First-principles data

Calculations on tetragonal As2 Fe4 Y1 (space group P42/mnm) with MACE-MPA-0 (machine-learned potential) yield a mean atomic volume of 14.3 Å3/atom.

With rev-vdW-DF2, we obtain for Si_{Ga} in rhombohedral Al2 Ga1 In3 N6 (space group R3) (1/4 substitution) (remark: doubtful: it includes the strain energy of another functional's geometry) a substitutional energy of -0.29 eV.

Calculations on B_{C} in Ti2GaC MAX phase (1/8 substitution) with r²SCAN+D3(BJ)-ATM yield a substitutional energy of 1.61 eV.

With HSE06, we obtain for the (100) surface plane of monoclinic F2 O2 Rb1 (space group C2/m) (slab thickness = 6.7 Å) a WF of 6.73 eV.